Computed values

r²SCAN gives a pair of substitutional aluminum (replacing molybdenum) and interstitial carbon atoms in cubic Mo [No. 229] (108-site supercell, 2.22 Å apart, sharing 4 host neighbours, C beside 5 Mo) a d<sub>min</sub>(C-Mo) of 1.93 Å.
r2SCAN-D4//PBE0-D3(BJ) predicts that the gas-phase reaction NiCp2 + HF → NiCpF + CpH (remark: not checked against measurements) has a ΔH_298K for the reaction of 66.4 kJ/mol.